First-principles data

Compound, Symmetry, Functional, Result
CaGd2O4, Fd-3m, r2SCAN, d_NN(Ca–O) 2.31 Å; d_NN(Gd–O) 2.32 Å
Nb3Se2, I4/mmm, r2SCAN+rVV10, d_NN(Nb–Se) 2.69 Å
Ni2O4Sr, P21/m, r2SCAN+U, d_NN(Ni–O) 1.86 Å; d_NN(Sr–O) 2.41 Å
B4CeClH2O8, Cc, r2SCAN+U, d_NN(H–O) 0.97 Å; d_NN(B–O) 1.35 Å; d_NN(H–Cl) 2.29 Å; d_NN(Ce–O) 2.48 Å